DFT results

Task: estimate the DFT (PBEsol) result for Si2SeO3 (space group C2, no. 5).
Answer: hole conductivity effective mass (directional harmonic mean) 2.202 mₑ, Voigt–Reuss–Hill shear modulus 27.06 GPa, Young's modulus E in the Hill approximation 61.30 GPa, maximum zone-centre vibrational frequency of the computational cell 1038 cm⁻¹, ν_VRH 0.133 and longitudinal acoustic velocity (polycrystalline average) 4.707 km s⁻¹